Relaxed structures from a DFT study of Pd on Al's site in GaAl7N8 (Cm)

They can include metastable forms and reference structures, such as a clean host or a free molecule. Learned potentials proposed many of the starting structures, and made any amorphous part.

A periodic cell (Al27Ga4N32Pd, charge -1, atomic moments summing to 1.7 μB), relaxed in r2SCAN with forces of up to 0.14 eV/Å left:
64
Lattice="-5.0094 -6.2314 -5.3961 5.0094 -6.2314 5.3961 -5.0098 -6.2314 5.3975" pbc="T T T"
Al -5.028 -7.793 -2.701
Al -2.479 -9.35 -1.812
N -4.377 -9.335 -1.84
N -4.675 -6.227 -1.775
Pd -2.52 -6.248 -1.79
Al -2.482 -3.116 -1.804
N -6.963 -9.323 -0.019
Ga -5.017 -9.34 -0.004
N -1.9 -9.337 0
Ga -0.006 -6.228 0.024
N -1.898 -3.118 0.004
N -1.9 -6.222 0.284
Al -7.512 -10.898 0.88
N -4.376 -10.935 0.895
Al -2.497 -10.897 0.887
N 0.609 -10.872 0.918
N -4.403 -7.762 0.939
N 0.623 -7.832 0.935
N 0.625 -4.626 0.936
N 0.608 -1.588 0.916
Al -2.506 -7.803 0.95
Al -2.508 -4.648 0.953
N -6.811 -14.211 2.544
N -6.819 -10.732 2.565
Al -4.979 -14.029 2.678
N -1.925 -14.032 2.682
Al -4.981 -10.898 2.683
N -1.926 -10.89 2.679
Al -0.02 -10.896 2.697
Al -5.012 -7.79 2.713
N -1.893 -7.815 2.743
Al 0.001 -7.796 2.706
Al 0.001 -4.662 2.706
N -1.892 -4.64 2.746
N -4.408 -15.582 3.608
Al -2.517 -15.563 3.599
N -4.384 -12.464 3.564
Al -2.464 -12.46 3.603
Al -2.519 -9.359 3.593
N 0.631 -9.354 3.556
N -4.41 -9.341 3.605
N -4.376 -6.23 3.558
Al -2.478 -6.228 3.588
N 0.589 -6.229 3.591
Al 2.492 -6.232 3.596
Al -5.003 -15.569 5.401
N -1.929 -12.462 5.43
Al -0.019 -12.459 5.431
Al -5.003 -9.353 5.4
N -1.954 -9.373 5.367
Ga -0.009 -9.35 5.392
Ga -5.009 -6.23 5.394
N -1.9 -6.23 5.387
Al 0.005 -6.229 5.393
N 3.062 -6.228 5.39
Al -2.503 -14.02 6.317
Al -2.502 -10.903 6.315
N 0.605 -10.926 6.338
Al -2.503 -7.799 6.267
N 0.637 -7.754 6.288
Al 2.514 -7.79 6.285
N -1.897 -13.998 8.11
N -1.896 -10.932 8.109
Al -0.003 -10.901 8.111

A periodic cell (Al27Ga4N32Pd, charge +1, atomic moments summing to 1.6 μB), relaxed in r2SCAN with forces of up to 0.10 eV/Å left:
64
Lattice="-5.0094 -6.2314 -5.3961 5.0094 -6.2314 5.3961 -5.0098 -6.2314 5.3975" pbc="T T T"
Al -5.015 -7.831 -2.714
N -4.385 -9.351 -1.833
Al -2.502 -9.398 -1.784
N -4.486 -6.23 -1.782
Pd -2.469 -6.229 -1.785
N -6.91 -12.461 0.003
N -6.964 -9.329 -0.013
Ga -5.018 -9.347 0
N -1.9 -9.348 0.006
N -1.9 -3.113 0.005
N -1.943 -6.23 0.179
Al -7.528 -10.894 0.85
N -4.384 -10.934 0.912
Al -2.493 -10.91 0.897
N 0.609 -10.873 0.917
N -4.405 -7.766 0.933
N 0.615 -7.822 0.926
N 0.615 -4.639 0.926
N 0.609 -1.587 0.917
Al -2.526 -7.843 0.951
Al -2.526 -4.618 0.951
N -6.868 -14.174 2.606
N -6.869 -10.749 2.606
Al -4.97 -14.044 2.682
N -1.901 -14.013 2.7
Al -4.97 -10.879 2.682
N -1.901 -10.91 2.7
Al -0.006 -10.861 2.682
Al -5.009 -7.783 2.715
N -1.894 -7.801 2.721
Al 0.001 -7.785 2.707
N -1.894 -4.658 2.721
Al 0.002 -4.675 2.707
N -4.409 -15.58 3.601
Al -2.508 -15.569 3.597
N -4.435 -12.462 3.558
Al -2.506 -12.461 3.6
Al -2.508 -9.354 3.597
N -4.409 -9.343 3.601
N 0.625 -9.341 3.563
Al 2.507 -9.293 3.612
N -4.378 -6.23 3.562
Al -2.487 -6.23 3.594
N 0.589 -6.23 3.597
Al 2.49 -6.23 3.595
Al -5.003 -15.573 5.397
Ga -4.983 -12.462 5.425
N -1.91 -12.462 5.398
Al -5.003 -9.35 5.397
N -1.955 -9.362 5.383
Ga -0.009 -9.345 5.396
Al 0.009 -6.23 5.397
N 3.056 -6.23 5.39
Ga 5.002 -6.23 5.389
Al -0.012 -12.462 5.459
Al -2.518 -7.797 6.246
Al -2.499 -14.018 6.308
Al -2.499 -10.905 6.308
N 0.605 -10.926 6.329
N 0.625 -7.758 6.308
Al 2.516 -7.782 6.294
N -1.895 -13.996 8.098
N -1.895 -10.926 8.098
Al 0.001 -10.909 8.111

A periodic cell (Al27Ga4N32Pd, charge +3), relaxed in r2SCAN:
64
Lattice="-5.0094 -6.2314 -5.3961 5.0094 -6.2314 5.3961 -5.0098 -6.2314 5.3975" pbc="T T T"
Al -5.037 -7.86 -2.746
Al -7.519 -9.353 -1.809
N -4.395 -9.354 -1.845
Al -2.527 -9.423 -1.763
N -4.467 -6.233 -1.808
Pd -2.484 -6.232 -1.827
Ga -5.021 -9.351 -0.009
N -1.904 -9.357 -0.004
N -6.966 -9.344 -0.008
N -1.928 -6.232 0.035
N -1.904 -3.107 -0.003
Al -7.549 -10.912 0.811
N -4.4 -10.935 0.907
Al -2.5 -10.918 0.891
N 0.605 -10.878 0.905
Al -2.537 -7.872 0.932
N -4.401 -7.766 0.913
N 0.605 -7.824 0.912
Al -2.536 -4.593 0.933
N 0.605 -4.641 0.912
N 0.604 -1.587 0.905
N -6.881 -14.084 2.659
Al -4.914 -14.033 2.688
N -1.905 -14.022 2.696
Al -4.91 -10.895 2.688
N -1.905 -10.906 2.696
N -6.88 -10.843 2.662
Al -0.028 -10.836 2.65
Al -5.005 -7.784 2.7
N -1.899 -7.788 2.688
Al -0.002 -7.776 2.694
N -1.899 -4.676 2.688
Al -0.001 -4.689 2.694
N -4.387 -6.232 3.549
N -4.415 -15.583 3.588
N -4.396 -12.464 3.553
Al -2.486 -12.464 3.591
N -4.415 -9.344 3.588
Al -2.509 -9.343 3.587
N 0.615 -9.342 3.551
Al 2.482 -9.269 3.634
Al -2.499 -6.233 3.578
N 0.593 -6.232 3.586
Al 2.485 -6.231 3.586
Al -5.007 -15.578 5.383
Ga -4.922 -12.464 5.4
N -1.908 -12.464 5.39
N -1.957 -9.352 5.387
Al -5.007 -9.35 5.383
Ga -0.012 -9.346 5.388
N -1.904 -6.231 5.386
Al 0.007 -6.232 5.38
N 3.045 -6.232 5.38
Al -0.027 -12.464 5.471
Al -2.54 -7.784 6.205
Al -2.506 -14.023 6.292
Al -2.506 -10.904 6.292
N 0.609 -10.93 6.309
N 0.608 -7.761 6.303
Al 2.508 -7.778 6.288
N -1.896 -14.018 8.08
N -1.895 -10.908 8.079
Al 0.005 -10.912 8.097
Ga -0.02 -12.464 10.768

A periodic cell (Al27Ga4N32Pd, charge -3), relaxed in r2SCAN with forces of up to 0.14 eV/Å left:
64
Lattice="-5.0094 -6.2314 -5.3961 5.0094 -6.2314 5.3961 -5.0098 -6.2314 5.3975" pbc="T T T"
Ga -4.995 -6.23 -5.376
Al -4.976 -7.779 -2.675
Pd -2.893 -6.324 -1.908
N -4.387 -9.367 -1.827
Al -7.507 -9.349 -1.791
Al -2.48 -9.285 -1.795
Al -2.473 -3.161 -1.796
Al -5.001 -12.463 0.01
N -1.937 -12.458 0.012
N -6.961 -9.333 -0.003
Ga -5.019 -9.345 0.011
N -1.887 -9.338 0.009
N -1.889 -3.122 0.01
N -1.833 -6.225 0.233
N -4.365 -10.94 0.896
Al -2.494 -10.884 0.895
N 0.611 -10.862 0.92
Al -2.49 -7.765 0.895
N 0.631 -7.841 0.947
Al -2.486 -4.69 0.905
N 0.632 -4.62 0.946
N 0.609 -1.601 0.911
Al -7.498 -10.921 0.96
N -4.399 -7.765 0.962
N -6.715 -14.254 2.566
N -6.751 -10.693 2.588
N -1.915 -14.091 2.664
Al -4.93 -14.01 2.706
Al -4.958 -10.916 2.709
Al -0.003 -10.887 2.71
N -1.933 -10.822 2.658
Al -5.016 -7.799 2.733
N -1.897 -7.797 2.733
Al -0.006 -7.789 2.705
N -1.895 -4.661 2.736
Al -0.005 -4.673 2.704
N -4.377 -15.592 3.628
N -4.266 -12.46 3.566
Al -2.253 -12.457 3.618
N -0.06 -12.438 3.65
N -4.391 -9.332 3.625
Al -2.513 -9.337 3.602
N 0.629 -9.331 3.567
N -4.379 -6.229 3.571
Al -2.479 -6.229 3.598
N 0.591 -6.231 3.601
Al 2.497 -6.226 3.612
Al -4.995 -15.567 5.405
Ga -4.989 -12.461 5.377
Al -4.999 -9.358 5.405
N -1.952 -9.358 5.386
Ga -0.009 -9.344 5.407
N -1.892 -6.229 5.393
N -1.949 -12.461 5.526
Al -0.021 -12.457 5.458
N 0.658 -7.752 6.288
Al 2.529 -7.803 6.296
Al -2.503 -14.032 6.352
Al -2.502 -10.887 6.351
N 0.615 -10.922 6.359
Al -2.491 -7.769 6.355
N -1.898 -13.997 8.149
N -1.898 -10.92 8.148
Al -0.005 -10.888 8.13

A periodic cell (Al27Ga4N32Pd, charge -2, atomic moments summing to 0.8 μB), relaxed in r2SCAN with forces of up to 0.12 eV/Å left:
64
Lattice="-5.0094 -6.2314 -5.3961 5.0094 -6.2314 5.3961 -5.0098 -6.2314 5.3975" pbc="T T T"
Ga -4.998 -6.23 -5.381
Al -5.037 -7.794 -2.697
Pd -2.784 -6.245 -1.979
N -4.37 -9.335 -1.83
Al -2.462 -9.321 -1.795
Al -2.465 -3.14 -1.794
N -4.941 -6.224 -1.748
Al -4.999 -12.462 0.008
N -1.939 -12.461 0.01
N -6.959 -9.333 0.001
Ga -5.014 -9.342 0.01
N -1.893 -9.336 0.012
N -1.892 -3.125 0.012
N -1.863 -6.23 0.233
Al -7.502 -10.919 0.938
N -4.366 -10.938 0.899
Al -2.494 -10.889 0.897
N 0.609 -10.864 0.922
Al -2.484 -7.774 0.929
N 0.627 -7.839 0.947
Al -2.483 -4.686 0.93
N 0.627 -4.622 0.947
N 0.609 -1.597 0.921
N -4.393 -7.762 0.953
N -6.75 -14.198 2.594
N -6.761 -10.732 2.597
N -1.936 -14.075 2.676
Al -4.937 -14.01 2.708
Al -4.944 -10.916 2.708
Al -0.031 -10.892 2.7
N -1.938 -10.845 2.675
Al -5.005 -7.796 2.727
N -1.887 -7.804 2.747
Al 0.005 -7.795 2.712
N -1.886 -4.654 2.747
Al 0.006 -4.663 2.712
N -4.391 -15.59 3.624
Al -2.51 -15.582 3.612
N -4.295 -12.461 3.575
Al -2.335 -12.46 3.622
N 0.638 -9.353 3.566
N -4.395 -9.334 3.622
Al -2.513 -9.339 3.611
N -4.373 -6.23 3.571
Al -2.473 -6.229 3.602
N 0.598 -6.229 3.6
Al 2.501 -6.231 3.61
Al -4.999 -15.567 5.408
Ga -5.011 -12.462 5.395
Al -4.999 -9.357 5.407
N -1.95 -9.358 5.396
Ga -0.005 -9.349 5.407
N -1.89 -6.23 5.395
N -1.948 -12.462 5.5
Al -0.037 -12.46 5.464
Al -2.508 -14.03 6.342
Al -2.507 -10.893 6.342
Al -2.492 -7.772 6.336
N 0.647 -7.753 6.294
Al 2.518 -7.803 6.292
N 0.617 -10.928 6.351
N -1.89 -14.003 8.134
N -1.89 -10.922 8.134
Al 0.005 -10.896 8.124

A periodic cell (Al27Ga4N32Pd, atomic moments summing to 2.4 μB), relaxed in r2SCAN with forces of up to 0.11 eV/Å left:
64
Lattice="-5.0094 -6.2314 -5.3961 5.0094 -6.2314 5.3961 -5.0098 -6.2314 5.3975" pbc="T T T"
Al -5.041 -7.812 -2.706
Al -2.493 -9.381 -1.793
N -4.383 -9.342 -1.837
N -4.642 -6.23 -1.794
Pd -2.529 -6.231 -1.816
N -6.912 -12.461 0.008
Al -5.004 -12.461 0.004
Ga -0.003 -12.462 0
N -6.961 -9.327 -0.014
Ga -5.015 -9.342 -0.001
N -1.899 -9.345 0.004
N -1.899 -3.115 0.004
N -1.89 -6.23 0.182
Al -7.516 -10.89 0.874
N -4.385 -10.933 0.906
Al -2.501 -10.902 0.894
N 0.612 -10.873 0.923
N -4.396 -7.757 0.929
Al -2.506 -7.817 0.938
N 0.622 -7.83 0.932
Al -2.506 -4.644 0.938
N 0.622 -4.63 0.932
N 0.611 -1.587 0.924
N -6.836 -14.182 2.607
N -6.836 -10.741 2.607
Al -4.967 -14.034 2.692
N -1.927 -14.033 2.688
Al -4.966 -10.89 2.692
N -1.926 -10.889 2.688
Al -0.031 -10.879 2.69
Al -5.005 -7.784 2.71
N -1.892 -7.8 2.725
Al 0.004 -7.789 2.706
N -1.892 -4.66 2.726
Al 0.004 -4.67 2.706
N -4.407 -15.588 3.605
Al -2.514 -15.574 3.596
N -4.388 -12.462 3.559
Al -2.475 -12.461 3.598
N -4.406 -9.336 3.606
Al -2.513 -9.348 3.596
N 0.626 -9.349 3.559
Al 2.517 -9.311 3.604
N -4.377 -6.231 3.564
Al -2.483 -6.23 3.598
N 0.59 -6.23 3.598
Al 2.493 -6.23 3.597
Al -5.001 -15.575 5.4
Ga -4.977 -12.462 5.413
N -1.928 -12.461 5.417
Al -0.028 -12.462 5.433
N -1.951 -9.364 5.382
Ga -0.005 -9.35 5.395
Al -5.001 -9.349 5.4
N 3.058 -6.23 5.394
Al -2.502 -14.019 6.313
Al -2.502 -10.904 6.313
N 0.613 -10.934 6.326
Al -2.508 -7.801 6.27
N 0.624 -7.759 6.302
Al 2.507 -7.789 6.289
N -1.892 -13.995 8.103
N -1.892 -10.928 8.103
Al 0.004 -10.909 8.107

A periodic cell (Al27Ga4N32Pd, charge +2, atomic moments summing to 0.8 μB), relaxed in r2SCAN with forces of up to 0.12 eV/Å left:
64
Lattice="-5.0094 -6.2314 -5.3961 5.0094 -6.2314 5.3961 -5.0098 -6.2314 5.3975" pbc="T T T"
Al -5.023 -7.838 -2.725
Al -2.515 -9.397 -1.769
N -4.387 -9.345 -1.834
N -4.461 -6.23 -1.777
Pd -2.449 -6.23 -1.775
N -6.965 -9.337 -0.003
Ga -5.019 -9.348 0.002
N -1.903 -9.342 0.005
N -1.902 -3.117 0.005
N -1.946 -6.23 0.16
Al -7.54 -10.91 0.824
N -4.387 -10.935 0.911
Al -2.494 -10.913 0.896
N 0.606 -10.875 0.913
N -4.405 -7.769 0.934
N 0.613 -7.822 0.927
N 0.613 -4.638 0.927
N 0.606 -1.585 0.913
Al -2.534 -7.856 0.963
Al -2.534 -4.604 0.963
N -6.875 -14.088 2.617
N -6.875 -10.834 2.616
Al -4.936 -14.029 2.684
N -1.901 -14.014 2.703
Al -4.936 -10.895 2.684
N -1.901 -10.908 2.703
Al -0.013 -10.854 2.672
Al -5.007 -7.786 2.715
N -1.895 -7.801 2.72
Al 0.002 -7.784 2.707
N -1.896 -4.659 2.719
Al 0.002 -4.676 2.707
N -4.417 -15.573 3.599
Al -2.511 -15.571 3.599
N -4.415 -12.462 3.568
Al -2.494 -12.461 3.604
Al -2.51 -9.352 3.599
N -4.417 -9.35 3.599
N 0.622 -9.347 3.563
Al 2.495 -9.295 3.627
N -4.383 -6.23 3.558
Al -2.491 -6.23 3.588
N 0.592 -6.23 3.592
Al 2.486 -6.23 3.597
Al -5.006 -15.571 5.397
Ga -4.959 -12.462 5.429
N -1.903 -12.462 5.402
Al -5.006 -9.353 5.397
N -1.956 -9.354 5.393
Ga -0.01 -9.344 5.398
N -1.899 -6.23 5.386
Al 0.011 -6.23 5.389
N 3.053 -6.23 5.387
Ga 4.995 -6.23 5.382
Al -0.011 -12.462 5.474
Al -2.531 -7.781 6.22
Al -2.501 -14.02 6.305
Al -2.501 -10.903 6.304
N 0.605 -10.924 6.331
N 0.623 -7.757 6.307
Al 2.516 -7.779 6.292
N -1.896 -14.015 8.095
N -1.896 -10.908 8.095
Al 0.003 -10.906 8.111

A periodic cell (Al27Ga4N32Pd, charge -1, atomic moments summing to 1.7 μB), relaxed in r2SCAN with forces of up to 0.11 eV/Å left:
64
Lattice="-5.0094 -6.2314 -5.3961 5.0094 -6.2314 5.3961 -5.0098 -6.2314 5.3975" pbc="T T T"
Al -5.009 -7.786 -2.703
N -4.372 -9.349 -1.865
Al -2.488 -9.347 -1.816
N -4.424 -6.235 -1.789
Al -2.515 -6.249 -1.753
Al -2.485 -3.109 -1.751
N -6.911 -9.161 -0.155
Ga -5.016 -9.34 -0.022
N -1.928 -9.34 -0.018
Al -5.005 -6.234 0.01
Ga -0.013 -6.237 -0.003
Al 0.002 -3.108 0.004
N -1.959 -6.264 0.052
N -1.899 -3.086 0.051
N -4.409 -10.934 0.93
Al -2.491 -10.899 0.904
N 0.393 -10.87 0.915
N -4.397 -7.76 0.927
Al -2.512 -7.814 0.915
N 0.614 -7.825 0.918
Al -2.494 -4.671 0.897
N 0.606 -4.643 0.914
N 0.618 -1.581 0.917
Pd -7.47 -10.893 0.994
N -6.907 -14.012 2.703
Al -5.009 -14.011 2.697
N -1.89 -13.998 2.67
Al -4.986 -10.911 2.748
N -1.922 -10.899 2.72
Al -0.015 -10.904 2.713
Al -5.008 -7.795 2.699
N -1.893 -7.815 2.683
Al 0 -7.799 2.695
N -1.898 -4.669 2.688
Al -0.002 -4.672 2.693
N -6.807 -10.923 3.047
Al -2.52 -15.563 3.544
N -4.389 -6.233 3.544
N -4.427 -15.576 3.578
N -4.359 -12.486 3.573
Al -2.476 -12.469 3.607
N -4.396 -9.327 3.61
Al -2.505 -9.34 3.607
N 0.624 -9.346 3.568
Al -2.491 -6.239 3.566
N 0.607 -6.231 3.57
Al 2.499 -6.233 3.575
N -1.833 -6.4 5.27
Al -5.022 -15.568 5.381
N -1.895 -12.437 5.409
N -1.953 -9.364 5.407
Ga -0.007 -9.345 5.403
Al 0.019 -6.241 5.38
N 3.027 -6.232 5.372
Al -2.505 -14.005 6.292
Al -2.511 -10.906 6.303
N 0.62 -10.936 6.317
Al -2.501 -7.785 6.298
N 0.619 -7.761 6.322
Al 2.503 -7.77 6.302
N -1.899 -14.027 8.096
N -1.895 -10.91 8.091
Al 0.003 -10.907 8.093
Ga -0.014 -12.465 10.777

A periodic cell (Al27Ga4N32Pd, charge +1, atomic moments summing to 1.6 μB), relaxed in r2SCAN with forces of up to 0.10 eV/Å left:
64
Lattice="-5.0094 -6.2314 -5.3961 5.0094 -6.2314 5.3961 -5.0098 -6.2314 5.3975" pbc="T T T"
Al -5.011 -7.791 -2.695
Al -2.482 -9.357 -1.806
N -4.378 -9.347 -1.845
Al -2.534 -6.28 -1.759
N -4.424 -6.236 -1.793
N -6.957 -9.191 -0.099
N -1.958 -12.45 -0.001
N -1.906 -9.356 0.002
Ga -4.989 -9.319 -0.023
Al -5.004 -6.227 0.013
N -1.955 -6.243 0.021
Ga -0.008 -6.222 0.003
N -1.896 -3.106 0.026
Al 0.006 -3.117 0.007
Pd -7.446 -10.88 0.911
N -4.458 -10.934 0.924
Al -2.523 -10.899 0.908
N 0.564 -10.855 0.922
N -4.395 -7.759 0.924
Al -2.5 -7.802 0.91
N 0.606 -7.81 0.926
Al -2.501 -4.672 0.903
N 0.611 -4.64 0.924
N 0.611 -1.585 0.924
N -6.908 -14.02 2.706
Al -5.008 -14.011 2.697
N -1.893 -14.012 2.69
Al -4.972 -10.91 2.741
N -1.9 -10.902 2.695
Al -5.008 -7.794 2.701
N -1.897 -7.81 2.689
Al -0.004 -7.791 2.703
N -1.899 -4.671 2.702
Al 0.003 -4.673 2.7
Al -0.005 -10.899 2.751
N -6.879 -10.918 2.895
Al -2.54 -15.568 3.523
Al -2.502 -6.246 3.546
N -4.429 -15.576 3.584
N -4.374 -12.47 3.568
Al -2.48 -12.467 3.602
N -4.41 -9.342 3.604
Al -2.506 -9.345 3.599
N 0.62 -9.339 3.569
Al 2.502 -9.308 3.643
N -4.389 -6.231 3.553
N 0.604 -6.232 3.588
Al 2.504 -6.224 3.586
N -1.853 -6.396 5.308
Al -5.014 -15.529 5.372
N -1.897 -12.446 5.401
N -1.952 -9.366 5.396
Ga -0.005 -9.35 5.408
Ga -5.017 -6.262 5.373
Al 0.042 -6.262 5.38
Al -2.528 -13.958 6.326
Al -2.509 -10.908 6.305
N 0.619 -10.936 6.32
Al -2.515 -7.836 6.32
N 0.627 -7.763 6.323
Al 2.515 -7.784 6.304
N -1.899 -14.02 8.102
N -1.899 -10.911 8.094
Al -0.005 -10.907 8.091

A periodic cell (Al27Ga4N32Pd, charge +3), relaxed in r2SCAN with forces of up to 0.11 eV/Å left:
64
Lattice="-5.0094 -6.2314 -5.3961 5.0094 -6.2314 5.3961 -5.0098 -6.2314 5.3975" pbc="T T T"
Al -5.023 -7.804 -2.682
N -4.389 -9.356 -1.833
Al -2.486 -9.372 -1.795
Al -2.553 -6.316 -1.756
N -4.427 -6.248 -1.79
N -1.966 -12.469 0.014
N -1.902 -9.36 0.015
N -6.941 -9.286 -0.02
Ga -4.928 -9.335 -0.005
Al -5.006 -6.236 0.019
N -1.955 -6.235 0.005
Ga -0.007 -6.226 0.007
N -1.904 -3.132 0.011
Al 0 -3.14 0.009
Ga -0.041 -0.08 -0.039
Pd -7.467 -10.925 0.9
N -4.422 -10.941 0.924
Al -2.506 -10.908 0.917
N 0.587 -10.886 0.925
N -4.394 -7.764 0.931
Al -2.497 -7.8 0.917
N 0.6 -7.822 0.933
Al -2.516 -4.681 0.905
N 0.611 -4.652 0.93
N 0.593 -1.6 0.932
N -6.915 -14.032 2.714
Al -5.015 -14.023 2.705
N -1.906 -14.033 2.716
Al -4.92 -10.911 2.722
N -1.905 -10.912 2.706
Al -5.013 -7.8 2.705
N -1.903 -7.805 2.712
Al -0.009 -7.799 2.712
N -1.904 -4.679 2.708
Al -0.001 -4.681 2.703
N -6.888 -10.916 2.769
Al -0.025 -10.914 2.788
Al -2.556 -15.592 3.519
Al -2.529 -6.24 3.517
N -4.429 -15.586 3.597
N -4.393 -12.474 3.568
Al -2.495 -12.478 3.607
N -4.423 -9.351 3.606
Al -2.516 -9.351 3.6
N 0.616 -9.353 3.568
Al 2.482 -9.278 3.646
N -4.398 -6.238 3.563
N 0.588 -6.24 3.597
Al 2.496 -6.225 3.595
Al -5.028 -15.519 5.365
N -1.903 -12.473 5.403
N -1.955 -9.357 5.395
Ga -0.006 -9.361 5.412
N -1.88 -6.318 5.375
Al 0.099 -6.258 5.392
Al -2.517 -10.918 6.318
N 0.606 -10.944 6.327
N 0.614 -7.774 6.328
Al 2.508 -7.809 6.316
Al -2.546 -13.95 6.363
Al -2.548 -7.875 6.36
N -1.902 -14.018 8.113
N -1.908 -10.918 8.103
Al -0.017 -10.913 8.096

A periodic cell (Al27Ga4N32Pd, charge -3), relaxed in r2SCAN with forces of up to 0.15 eV/Å left:
64
Lattice="-5.0094 -6.2314 -5.3961 5.0094 -6.2314 5.3961 -5.0098 -6.2314 5.3975" pbc="T T T"
Al -5.025 -7.79 -2.693
N -4.391 -9.353 -1.866
Al -2.524 -6.191 -1.861
Al -7.516 -9.349 -1.782
Al -2.515 -9.324 -1.827
N -4.448 -6.241 -1.767
Al -2.479 -3.133 -1.804
N -1.973 -9.255 -0.064
N -6.895 -9.184 -0.099
Al -4.935 -12.455 -0.005
Ga -9.946 -12.445 0.009
Ga -5.032 -9.386 0.013
Al -0.055 -9.289 -0.026
N -1.988 -6.231 0.006
Ga -0.042 -6.227 -0.018
N -1.911 -3.103 0.031
Al -0.015 -3.121 -0.008
N -4.288 -10.936 0.925
Al -2.262 -10.887 0.913
N -0.076 -10.801 0.936
N -4.412 -7.755 0.935
Al -2.541 -7.78 0.891
N 0.606 -7.802 0.913
Al -2.515 -4.664 0.891
N 0.596 -4.648 0.911
N 0.591 -1.627 0.928
Pd -7.911 -11.171 0.952
N -6.901 -14.014 2.698
Al -5.01 -14.01 2.694
N -1.901 -14.006 2.687
Al -4.959 -10.905 2.696
Al -0.025 -10.895 2.739
Al -5.016 -7.796 2.7
N -1.899 -7.81 2.658
Al -0.007 -7.793 2.695
N -1.903 -4.667 2.679
Al -0.007 -4.672 2.694
N -1.952 -10.896 2.821
N -6.756 -10.888 2.964
N -4.385 -6.238 3.524
N 0.627 -6.225 3.55
N -4.425 -15.57 3.586
N -4.366 -12.49 3.574
Al -2.489 -12.475 3.635
N -4.396 -9.315 3.612
Al -2.513 -9.322 3.63
N 0.62 -9.333 3.586
Al -2.475 -6.23 3.603
Al 2.511 -6.239 3.582
N -1.715 -6.475 5.225
Al -0.017 -12.473 5.42
N -1.914 -12.44 5.441
N -1.972 -9.35 5.437
Ga -0.029 -9.318 5.414
N 3.043 -6.282 5.351
Al -2.502 -14.047 6.296
Al -2.519 -10.899 6.311
N 0.599 -10.928 6.32
N 0.646 -7.767 6.34
Al 2.521 -7.78 6.3
Al -2.514 -7.708 6.301
N -1.9 -14.021 8.096
N -1.896 -10.899 8.101
Al 0.002 -10.903 8.104

A periodic cell (Al27Ga4N32Pd, charge -2, atomic moments summing to 0.9 μB), relaxed in r2SCAN with forces of up to 0.13 eV/Å left:
64
Lattice="-5.0094 -6.2314 -5.3961 5.0094 -6.2314 5.3961 -5.0098 -6.2314 5.3975" pbc="T T T"
Al -5.007 -7.787 -2.71
N -4.372 -9.351 -1.871
Al -2.49 -9.35 -1.819
Al -2.512 -6.26 -1.765
N -4.426 -6.238 -1.79
Al -2.489 -3.131 -1.812
N -6.906 -9.124 -0.192
Ga -5.033 -9.355 -0.021
N -1.937 -9.329 -0.028
Al -5.013 -6.241 0.011
Ga -0.021 -6.237 -0.009
N -1.906 -3.087 0.03
Al -0.005 -3.107 -0.005
N -1.968 -6.272 0.051
N -4.385 -10.937 0.928
Al -2.461 -10.899 0.905
N 0.312 -10.858 0.905
N -4.4 -7.765 0.927
Al -2.519 -7.817 0.914
N 0.604 -7.814 0.918
Al -2.496 -4.672 0.885
N 0.601 -4.642 0.909
N 0.62 -1.584 0.912
Pd -7.547 -10.72 1.126
N -6.903 -14.025 2.702
Al -5.006 -14.013 2.694
N -1.884 -13.998 2.652
Al -4.967 -10.922 2.741
N -1.925 -10.904 2.735
Al -0.008 -10.898 2.703
Al -5.001 -7.793 2.702
N -1.895 -7.821 2.674
Al -0.005 -7.796 2.698
N -1.898 -4.673 2.678
Al -0.004 -4.673 2.69
N -6.757 -10.954 3.104
Al -2.517 -15.562 3.533
N -4.377 -6.232 3.543
N -4.425 -15.577 3.574
N -4.343 -12.499 3.575
Al -2.465 -12.481 3.615
N -4.387 -9.326 3.608
Al -2.498 -9.34 3.615
N 0.612 -9.342 3.578
Al -2.472 -6.243 3.596
N 0.612 -6.226 3.566
Al 2.5 -6.234 3.578
N -1.805 -6.44 5.263
Al -5.025 -15.561 5.38
N -1.899 -12.443 5.422
N -1.96 -9.378 5.418
Ga -0.015 -9.34 5.407
Al -0.004 -6.241 5.386
N 3.031 -6.236 5.367
Al -2.51 -14.042 6.302
Al -2.513 -10.915 6.305
N 0.618 -10.94 6.315
Al -2.489 -7.766 6.285
N 0.627 -7.763 6.327
Al 2.505 -7.773 6.285
N -1.885 -14.01 8.103
N -1.891 -10.912 8.092
Al 0.008 -10.911 8.094
Ga -0.001 -12.46 10.778

A periodic cell (Al27Ga4N32Pd, atomic moments summing to 2.4 μB), relaxed in r2SCAN:
64
Lattice="-5.0094 -6.2314 -5.3961 5.0094 -6.2314 5.3961 -5.0098 -6.2314 5.3975" pbc="T T T"
Al -5.007 -7.786 -2.696
N -4.376 -9.344 -1.853
Al -2.488 -9.347 -1.81
Al -2.517 -6.252 -1.771
N -4.418 -6.23 -1.793
N -6.904 -9.187 -0.093
Ga -4.983 -9.332 -0.011
N -1.926 -9.338 -0.01
Al -0.023 -9.322 -0.014
Al -5.002 -6.228 0.011
N -1.954 -6.238 0.024
Ga -0.005 -6.229 0.001
N -1.897 -3.103 0.028
Pd -7.512 -10.921 0.916
N -4.406 -10.934 0.923
Al -2.495 -10.9 0.905
N 0.4 -10.875 0.919
Al -2.505 -7.797 0.906
N 0.614 -7.82 0.92
N -4.389 -7.75 0.929
Al -2.498 -4.667 0.907
N 0.612 -4.642 0.923
N 0.614 -1.586 0.921
N -6.906 -14.014 2.702
Al -5.005 -14.013 2.701
N -1.891 -14.007 2.69
Al -4.966 -10.905 2.725
N -1.924 -10.9 2.716
Al -0.029 -10.903 2.731
Al -5.006 -7.789 2.701
N -1.893 -7.811 2.684
Al 0.001 -7.795 2.698
N -1.899 -4.67 2.704
Al 0.002 -4.67 2.701
N -6.837 -10.906 2.902
N -4.421 -15.576 3.593
Al -2.52 -15.564 3.557
N -4.372 -12.474 3.57
Al -2.484 -12.466 3.606
N -4.405 -9.332 3.607
Al -2.511 -9.342 3.602
N 0.624 -9.347 3.563
Al 2.516 -9.322 3.631
N -4.385 -6.232 3.556
Al -2.492 -6.248 3.559
N 0.604 -6.231 3.577
Al 2.498 -6.226 3.583
N -1.831 -6.4 5.301
N -1.896 -12.443 5.405
N -1.951 -9.367 5.399
Al -5.003 -9.347 5.403
Ga -0.003 -9.348 5.403
Ga 4.977 -6.256 5.378
Al 0.046 -6.248 5.385
N 3.026 -6.237 5.384
Al -2.509 -13.982 6.312
Al -2.506 -10.908 6.307
N 0.62 -10.934 6.323
Al -2.507 -7.819 6.309
N 0.623 -7.768 6.326
Al 2.507 -7.786 6.308
N -1.897 -14.016 8.101
N -1.894 -10.907 8.097
Al 0.003 -10.906 8.099
